Calculations on the band of the O-H stretch of OH bonded to Si (one mode per cell) at the reacting site after the step O-HfI3* + H → O-HfI2* + HI (earlier: HfI4 binds at O-H and loses I as HI) on hydroxylated α-cristobalite SiO₂(101) (single silanols, 4.9 OH/nm²) (1.6 nm² cell) with rev-vdW-DF2 (remark: such values missed their lab check in r2SCAN+rVV10; the product may have lower forms) yield a harmonic frequency of 3687 cm-1.